Computed values

Compound; Space group; Case; Method; Remark; Result
trigonal K3PdAu5; #164; -; DFT-r2SCAN; -; "middle principal plasma frequency normalised by the highest 1; planar-surface α_s 44 %; redness minus yellowness (a* − b*) 5.0"
cubic Hg6CdAs4Br6; #205; -; DFT-HSE06; -; calculated band gap 2.5 eV
orthorhombic Pt4Zn2Ga; #71; -; optB86b-vdW; -; formation energy per atom -0.5 eV per atom
orthorhombic Si2C5; #33; -; DFT-r2SCAN; -; "high-frequency dielectric constant 13.30; wavenumber of the lowest optical phonon at the Γ point 116 cm⁻¹; highest zone-centre vibrational frequency including the LO shift 1842 cm⁻¹; mean wavenumber of the polar vibrational modes 207 cm⁻¹"
cubic La3Sc2Al3O12; #230; -; DFT-r2SCAN; -; calculated minimum direct band gap 4.28 eV
hexagonal ZrCoGe; #189; -; DFT-r2SCAN; -; total magnetic moment per atom 0.0 μB/atom
monoclinic C16H20B2N2; #14; -; DFT-HSE06; -; calculated minimum direct band gap 2.51 eV
α-VO(SO4); -; -; r2SCAN+U; the magnetic order is undecided; "maximum on-site magnetic moment 0.73 μ_B; magnetization 0.15 T; E(lowest non-FM order) − E(FM) 0.2 meV per magnetic atom"
rhombohedral Bi17Te2; #166; -; r2SCAN+rVV10; -; "shear elastic modulus 11 GPa; elastic modulus 29 GPa"
InSn2Br5; I4/mcm; (213) surface; r2SCAN+rVV10; -; surface energy γ 0.2 J/m²
tetragonal MgHf2CoNi2Sb3; #119; -; DFT-r2SCAN; -; atomic volume 18 Å^3/atom
perovskite CaNbO3; -; -; r2SCAN+rVV10; -; formation energy per atom -3.1 eV per atom
orthorhombic Mn3Fe; #47; (110) slab; DFT-r2SCAN; -; workfunction 4.5 eV
rhombohedral Sc2VMoC4; #166; (0001) slab; DFT-r2SCAN; -; surface energy γ 2.6 J/m²
monoclinic LiGaTiGeO6; #8; -; r2SCAN, of the electrons alone, at long wavelengths; -; "birefringence δ 0.249; index of refraction 2.078"
rhombohedral Rh5Ir3O12; #146; -; DFT-r2SCAN; -; atomic volume 11 Å^3/atom
monoclinic CdZnSbAs; #14; (010) slab; DFT-r2SCAN; -; surface energy γ 0.4 J/m²
CoFe3S4; P-42m; -; DFT-r2SCAN; -; calculated band gap 0.2 eV
orthorhombic TbNiSi2; #63; -; DFT-r2SCAN; 4f moments left out; total magnetic moment per atom 0.0 μB/atom
Cd4SnGe2SiAs8; P2; -; DFT-HSE06; -; calculated band gap 0.7 eV
Pr2Pt2O7; Fd-3m; temperature: 300; Boltzmann equation in r2SCAN+rVV10; -; "average κ_lat (r2SCAN+vdW, 300 K) 15.7 W m-1 K-1; 300 K lattice thermal conductivity (LTC) in the lowest-κ direction from r2SCAN Boltzmann transport calculations 15.67 W m-1 K-1; ratio of largest to smallest principal lattice thermal conductivity at room temperature from the phonon Boltzmann equation at the r²SCAN level 1.00; ⟨Γ/ω⟩ (phonon BTE, r2SCAN, 300 K) 1.40 %; ratio of coherence conductivity κ_c to total lattice thermal conductivity κ_L at room temperature (BTE with the r2SCAN functional) 3.00 %"
cubic FeCoBe6; #225; -; DFT-r2SCAN; -; formation energy per atom -0.2 eV per atom
orthorhombic Ag2InAlTe4; #17; -; DFT-r2SCAN; -; "density 5.56 g cm⁻³; energy relative to competing phases 2 meV atom⁻¹; cohesive energy E_c 3.01 eV per atom"
tetragonal BeGeSb2; #122; -; r2SCAN+rVV10; -; "density 5.37 g cm⁻³; energy relative to competing phases 16 meV atom⁻¹; cohesive energy E_c 3.36 eV per atom"